DFT results

[r2SCAN meta-GGA] Sr2TeSeV4O16 (space group C2/m), at 1.5 GPa: electron effective mass m* = 1.14 m₀